5-layer stack of BN in Ab Bc Cb Bc Ab stacking, stacking sequence read from the bottom up, capital letters denote anions by optB86b-vdW (remark: not checked against measurements) → in-plane lattice constant held at the single-layer value 2.510 Å, E_b per interface 25.42 meV/Å^2, out-of-plane potential difference (top minus bottom, in vacuum) 0.0 mV, out-of-plane 2D polarization (positive upward) 0.000 pC/m
O vacancy with added H and F near the interface of amorphous Al2O3 on amorphous InGaZnO4, 0.7 Å into the a-InGaZnO4 from interface 2 by DFT-r2SCAN (remark: one site in one model; shallow levels aren't counted) → most stable charge state over the full E_F range of the a-InGaZnO4 bandgap 2 e
elemental silicon-I, O in an interstitial position next to a substitutional In atom (O_{i}–In_{Si}), charge 0, spin 1/2, about Cs symmetry, nucleus: Si with 1 O at 1.64 Å and 3 Si at 2.33 to 2.35 Å, 3.18 Å from the atom with the most spin by r2SCAN on HSE06 geometries → Voronoi spin population of the atom 0.011 electrons
elementary step CHCHCHCHCHCH* + * → CHCHCHCHCHC* + H* on Rh(111) by optB88-vdW//rev-vdW-DF2 (remark: the same calculation in rev-vdW-DF2 missed its lab check) → intrinsic activation energy of the surface step, from the adsorbed reactant 0.51 eV
gaseous InMe(OEt), name: ethoxo(methyl)indium by ωB97M-V//ωB97X-D3(BJ) → ΔE for cation relaxation from the neutral equilibrium structure -1.10 eV, anion relaxation energy (E_relaxed − E_neutral geometry) -0.36 eV
silanol-terminated SiO2 (α-cristobalite, (101) face) with 4.9 single ≡Si–OH sites per nm², Si atom (in Cl2Si; bonded to 2 Cl, and to O and Si of the surface) of reacted SiCl2 (turned into Cl2HOSi (with OH from the slab, on Si)), θ = 0.61 nm⁻² by PBEsol ΔSCF on r2SCAN+rVV10 geometries (remark: not checked against measurements; other products may be lower) → shift in Si 2p3/2 core ionisation energy relative to silicon attached to 2 Cl in SiCl2 gas -1.22 eV
H interstitial (H_i) near the interface, o-Hf0.5Zr0.5O2(100) on a-SiO2, 4.0 Å into the orthorhombic Hf0.5Zr0.5O2 from interface 2, bonded to 1 O at charge +1, bonded to 2 Hf + 1 Zr at charge -1 by DFT-HSE06 (remark: one site in one model; the H stays a proton, with its electrons on the stack's own atoms) → net magnetic moment (spin only) in charge state 0 1 Bohr magnetons, nearest-neighbour distance of the H atom (H–O), q = 0 0.968 Å, IAO charge on the hydrogen atom (q = 0) 0.35 e, Hirshfeld spin on the main spin-bearing atom, Zr, q = 0 0.44 Bohr magnetons
HfZrO4 [P-1], Cu on Hf's site, an ordered alloy by DFT-HSE06 → minimum Cu–O interatomic distance in charge state +3 1.80 Å, Cu dopant offset from the lattice site at q = +3 0.65 Å, minimum Cu–O interatomic distance in charge state +1 1.79 Å, Cu dopant offset from the lattice site at q = +1 0.77 Å, minimum Cu–O interatomic distance in charge state -1 1.92 Å, Cu dopant offset from the lattice site at q = -1 0.27 Å